C24H16Au2N8Pt in P-1 by r2SCAN+rVV10 shifted to the HSE06 gap => refractive index n (λ → ∞) 2.00, ε∞ 3.99, refractive index at a wavelength of 589 nm 2.10, long-wavelength birefringence 0.497, double refraction for 589 nm light 0.561, absorption threshold for vertical transitions at α = 1 μm⁻¹ 2.70 eV
Mn3OF6 in P1 by r2SCAN+U => magnetic polarization J 1.24 T
AuKO2 in Cmcm by r2SCAN => absolute value of the nuclear quadrupole coupling constant of oxygen 8.92 MHz, position of the highest-frequency peak in the oxygen NQR spectrum 2.62 MHz
ordered Hf2CSe0.5S0.5 in P-6m2 by r2SCAN => interband contribution to ε2 at 3 eV 7.9, interband contribution to ε2 at 5 eV 7.8